Simulation summary

| Formula | Space group | Case | Theory | Remark | Result |
|---|---|---|---|---|---|
| C | Fd-3m | Sn on C's site next to a vacancy of C, charge 0, spin 1, about D3d symmetry | HSE | - | net unpaired spin on all carbon atoms combined 2.00 electrons; net unpaired spin on all tin atoms combined 0.00 electrons |
| an extra Pd atom in amorphous Ta39Al14N47 | - | relaxed from the largest voids, mean over sites | r²SCAN | a learned potential made the glass | electrons lost by Pd at its resting site (Bader analysis) -0.93 e; atomic volume of Pd at its relaxed site from Bader analysis 20.1 Å3; μ(Pd) at the equilibrium site 0 μB; nearest-neighbor distance of Pd in the relaxed structure 2.22 Å |
| clean Si0.5Ge0.5(100)-p(2×2) with asymmetric dimers after uptake of 13.1 O/nm² | - | reaction H2O(g) → O(surface) + H2(g), simulation cell with a 1.23 nm² cross-section parallel to the surface | rev-vdW-DF2//r2SCAN+rVV10 | r2SCAN+rVV10 missed its lab check on metals; a rebuilt layer, which a real surface needn't reach; one random arrangement of the alloy | integral reaction energy at this coverage, averaged from zero coverage -1.58 eV |
| adsorbate-free Mo (110) facet | - | W atom (in Cl3OW; bonded to O and 3 Cl, and to 2 Mo of the surface) of reacted WOCl4 (split into Cl3OW (on Mo) and Cl (on Mo)), surface coverage 0.89 nm⁻² | RPBE ΔSCF on r2SCAN+rVV10 geometries | not checked against measurements; other products may be lower; less sure for a transition metal in a compound | ΔBE(W 4f7/2) vs. W bonded to O and 4 Cl in WOCl4(g) (adsorbate-free surface work function added) -5.98 eV |
| gaseous HfCl3(OtBu) | - | name: (tert-butoxo)trichlorohafnium | binary-encounter-Bethe (BEB) theory on G0W0 levels//ωB97X-D3(BJ) | not checked against measurements | k_ion (Maxwellian electrons, kBT = 2 eV) 4e-16 m³/s; k_ion (Maxwellian electrons, kBT = 3 eV) 4.2e-15 m³/s; k_ion (Maxwellian electrons, kBT = 5 eV) 3.2e-14 m³/s; k_ion (Maxwellian electrons, kBT = 10 eV) 1.8e-13 m³/s |
| adsorbed CH3O on the Si/Ti-terminated (0001) surface of Ti5Si3 | - | 1.44 nm² of surface per periodic cell | r2SCAN+rVV10//rev-vdW-DF2 | not checked against measurements; run without spin, with rev-vdW-DF2's change with spin added; the program warned about an electronic state | integral formation energy per adsorbate at 0.7 nm⁻² coverage, vs. CH4(g), H2O(g) and H2(g) -1.48 eV; integral formation energy per adsorbate at 2.8 nm⁻² coverage, vs. CH4(g), H2O(g) and H2(g) -1.13 eV; integral formation energy per adsorbate at 3.5 nm⁻² coverage, vs. CH4(g), H2O(g) and H2(g) -0.94 eV; integral formation energy per adsorbate at 4.2 nm⁻² coverage, vs. CH4(g), H2O(g) and H2(g) -0.81 eV; integral formation energy per adsorbate at 5.6 nm⁻² coverage, vs. CH4(g), H2O(g) and H2(g) -0.63 eV |
| wurtzite AlN | P63mc | Hf on Al's site next to interstitial N, charge +1, spin 1/2, about C1 symmetry, nucleus: Al with 4 N at 1.80 to 1.86 Å, 1.8 Å from the atom with the most spin | r2SCAN on HSE06 geometries | the isotropic part lacks core polarization | isotropic hyperfine parameter a for ²⁷Al -7.57 MHz; axial part b of the aluminum-27 hyperfine interaction (A∥ = A_iso + 2b) 1.83 MHz |
| (101)-oriented α-cristobalite SiO2 with a single-silanol surface concentration of 4.9 × 10¹⁴ cm⁻² | - | Si atom (in Cl2Si; bonded to 2 Cl, and to 2 O of the surface) of the adsorbed product of the step O-H* + O-SiCl3* → (O)2SiCl2* + HCl (earlier: SiCl4 binds at O-H and loses Cl as HCl), surface coverage 0.61 nm⁻² | r2SCAN ΔSCF on r2SCAN+rVV10 geometries | its lab check passed, but had no case like this; the product may have lower forms | binding energy Eb of the silicon 2p3/2 level with respect to the vacuum level of the surface without adsorbates (calibrated to one measured line) 109.65 eV; Si 2p3/2 binding energy shift relative to the substrate peak 1.01 eV; initial-state term of ΔEB(Si 2p3/2) relative to the substrate line 1.26 eV; final-state (screening) contribution to the Si 2p3/2 binding energy shift from the substrate line -0.25 eV |
| zinc-blende ZnSe | - | substitutional Pb impurity at the Zn site (PbZn), total magnetic moment 1 μB for q = +1 and 0 μB for q = 0 | HSE06 + one-dimensional multiphonon theory | other routes probably dominate; such values missed their lab check badly, and real capture can be far faster | direct nonradiative multiphonon hole capture cross section at T = 300 K, initial charge state 0 8.9e-23 cm²; direct nonradiative multiphonon hole capture cross section at T = 450 K, initial charge state 0 1.5e-21 cm²; hole trapping coefficient at 300 K via direct multiphonon emission, trap charge state 0 prior to capture 1.1e-15 cm³/s; thermal activation energy of σp near 300 K, hole capture by the defect in charge state 0 0.19 eV |
| bare (111)-oriented Ir | - | band of the antisymmetric C-H stretch of CH2 bonded to two C (2 modes per cell) at the reacting site after the step Ru(EtCp)2 → C14H17Ru* + H* (Ru(EtCp)2 dissociates at a C-H bond of an ethyl's CH3), cell covering 1.0 square nanometres | GGA-PBEsol | not checked against measurements; the product may have lower forms | surface-normal component of the infrared intensity per cell 3.3 km/mol |
| Cl solute at the fcc Rh Σ3 (111)[1-10] STGB (coherent twin) | - | on Rh sites, solute coverage 1.33 atoms/nm² | PBEsol + Landauer transport | the same calculation in r2SCAN missed its lab check on pure metals' clean boundaries; may not be converged | change in specific resistance relative to the clean grain boundary 0.0801 fΩ m²; specific resistance (resistance × area) 0.158 fΩ m²; mean electron reflectance 25.8 %; Landauer conductance divided by cross-sectional area 1.632 ×10¹⁵ S/m² |
| interstitial O in amorphous In-Ga-Zn oxide (In:Ga:Zn = 2:1:2) | - | at a site where it rests at charge 0 as a peroxide ion, with O bonded to Ga at 1.97 Å, In at 2.24 Å, and O bonded to Zn at 1.98 Å, Zn at 2.00 Å, Zn at 2.43 Å | HSE06 (relaxed in HSE06) | a learned potential made the glass; not checked against measurements, and a related check on crystals missed; one site in one model; a lower form exists; includes a lasting rearrangement of the glass | effective correlation energy U -0.88 eV |
| zinc interstitial in amorphous Ga2O3 | - | electron chemical potential at midgap | r²SCAN | not checked against measurements; a learned potential made the glass | q of the most stable charge state 2 e |
| amorphous InGaZnO4 with a surface OH density of 6.9 nm⁻² | - | band of the O-H stretch of OH bonded to Ga and In (one mode per cell) at the reacting site after the step O-SiH2(NEt2)* + H2O → O-SiH2(OH)* + HNEt2 (earlier: SiH2(NEt2)2 binds at O-H and loses NEt2 as HNEt2), cell covering 1.2 square nanometres | rev-vdW-DF2 | not checked against measurements; one small patch, and a learned potential made the glass; the product may have lower forms | surface-normal component of the infrared intensity per cell 28 km/mol |
| reaction of H3O⁺(aq) with the MoO3 model cluster MoO2(OH)-OMoO2OH that hydrolyzes the Mo–O bond | - | no further explicit solvent waters, etchant at 1 M, hydrolysis pathway | LC-ωPBE-D3(BJ)/SMD//B3LYP-D4 | this method missed its lab check; the change with temperature is unreliable; rough, as its top isn't a saddle; the metal has fewer neighbors than in many solids, so may react far more easily than its film; the metal may hold too few waters; with so few waters the barrier may be far off; ωB97M-V's barriers on metals are below measured ones; forms with a further bridge, which can be much lower, were left out | log10 of the reaction rate per bond in 1/s from the Eyring equation at 80 °C with 1 M etchant 5.8; log10 of the reaction rate per bond in 1/s from the Eyring equation at 160 °C with 1 M etchant 5.8 |
| amorphous In-Zn mixed oxide with a molar In-to-Zn ratio of 2:1 | - | O atom (neighbours Zn at 1.92 Å (which has 4 O), Zn at 1.93 Å (4 O), Zn at 1.95 Å (4 O), Zn at 1.99 Å (4 O)), no defects, quench #3, broadening = 1 eV, energy calibrated to expt. ZnO peak | r2SCAN with half a core hole | not checked against measurements; a learned potential made the glass | height of the only peak in the O K-edge absorption cross-section 1.48 Mb |